DFT results

Bi2Sb2SeTe5 (C2/m), ultrathin sheet, 2-layer
functional: PBE+D3(BJ)
calculated band gap: 0.38 eV

antifluorite Na2Te
functional: HSE06@PBE
calculated band gap: 2.84 eV

Ta2Si, (101) surface slab, ca. 10 Å thick, outermost silicon exchanged for nickel
functional: PBEsol
calculated band gap: 0.00 eV

CaH2O2 (P-3m1)
functional: GLLB-SC
calculated band gap: 8.32 eV

CdSnSb2 (P3m1), (11-20) surface plane, 4.6 Å slab
functional: PBEsol
calculated band gap: 0.92 eV

In3P2As (Imm2), (100) surface plane, 6.3 Å slab
functional: PBE
calculated band gap: 0.65 eV

Ga2Al3P2As3 (Imm2)
functional: HSE06+D3(BJ)
calculated band gap: 2.01 eV

Ga4AlAs2P2Sb (Cm)
functional: HSE06
calculated band gap: 1.50 eV

SnGeSi4 (Imm2), (010) surface plane, H-passivated thin film, t = 8.0 Å
functional: HSE06@PBE
calculated band gap: 1.52 eV

YAuPb, (110) surface slab, thickness: approx. 10 Å
functional: PBEsol
calculated band gap: 0.00 eV

BiSbSeTe2 (C2/m), sheet, 2 layers
functional: HSE06@PBE
calculated band gap: 0.70 eV

monoclinic HfO2 (P2_1/c), (001) surface plane, 7.8 Å slab
functional: HSE06@PBE
calculated band gap: 6.10 eV
experimental value: bulk HfO2 (monoclinic, P21/c): band gap = 5.8 eV

matlockite-type BaFCl (P4/nmm)
functional: HSE06@PBE
calculated band gap: 6.86 eV

AlSb
functional: optB86b-vdW
calculated band gap: 1.22 eV
experimental value: band gap = 1.6 eV (zincblende, 0 K)

In2PAs (R3m), (11-20) surface plane, 8.6 Å slab
functional: HSE06
calculated band gap: 1.63 eV

InSbSeTe2 (R3m), ultrathin sheet, 2-layer
functional: r²SCAN
calculated band gap: 0.21 eV